Calculated properties

## mercury zinc sulfide (Hg2Zn3S5) [R3m], ε_[1-100] = -3%, uniaxial
DFT (PBEsol) results
theoretical band gap: 0.43 eV

## C10H12N2Se4 [P-1]
HSE06+D3(BJ) results
mean electron effective mass: 1.72 m_e

## Co-Cu-Ag compound Co3CuAg4 [P3m1]
MS-B86bl results
remark: doubtful: it includes the strain energy of another functional's geometry
formation energy: 0.23 eV/atom

## BaSrZrMnO6 [F-43m], spiral magnetic structure, 120° turn angle
hybrid DFT (HSE06) results
net magnetic moment: 0.00 μB/atom